According to DD-RSH-CAM, a gadolinium atom occupying a germanium lattice site in triclinic ordered GeSe0.25S0.75 (space group P-1) (alloy with ordered site occupancy, 2i crystallographic site with 3 adjacent sulfur atoms, 2.44 Å away on average) has a distance between Gd and its nearest neighbor S in the +1 charge state of 2.76 Å and a Δr(Gd) from the lattice site, q = +1 of 0.49 Å.